Computed values

At the transition-state theory on optB88-vdW//r2SCAN+rVV10 (no better than guessing on published processes) level, the initial uptake of tricarbonyl(trimethylenemethane)ruthenium after the inhibitor aniline (100 Pa; a layer with a one-molecule gap in each cell wherever it stays) on bare Ru(0001) versus amorphous SiO2 with 4.1 OH per nm² (precursor at 10 Pa) (remark: r2SCAN+rVV10 missed its lab check on sticking probabilities; first steps on ideal surfaces, not a film's selectivity; one patch of a glass that a learned potential made; the reference surface relaxed to a lower form; the slab has a lower form; this approach missed its lab check on selectivity; uptake on Ru(0001) may be too high) shows a log10 of the Ru(0001)/SiO₂ uptake rate ratio at 150 °C of 4.6.